First-principles data

derived from HSE06, and from the study of doping limits (r²SCAN+rVV10, against HSE06's band edges) gives Mg6NbSb2N9 (space group C2/m) a span between the two doping limits of 0.43 eV.

r²SCAN+rVV10 gives Rb4NaLa2TaO8 (space group Cmce) a net magnetic moment of 0.00 μB/atom.

r²SCAN+U+rVV10 predicts that Cs2Ti2O5 (space group C2/m) has a volume of 17.7 Å³/atom.

r²SCAN+rVV10 gives Mg2GaSbO6 (space group R3) a calculated band gap of 3.48 eV.

DFT (r2SCAN) gives LaCoGe (space group P213) a bulk modulus of 93 GPa.

DFT (r2SCAN) predicts that Zn2Hf4N3 (space group P-3m1) has a shear modulus of 88 GPa and a Young's modulus of 224 GPa.

r²SCAN+rVV10 gives SnS (space group Ama2) a density of 5.13 g/cm³, an energy above competing phases of 20 meV/atom and a cohesive energy of 3.77 eV/atom. Experimentally, SnS (Pnma) has a cohesive energy of 682 kJ/mol (heats of formation). Experimentally, SnS (orthorhombic, Pnma) has a density of 5.08 g/cm³.

DFT (r2SCAN) predicts that La4Y2O9 (space group P21/c) has a volume of 16.0 Å³/atom.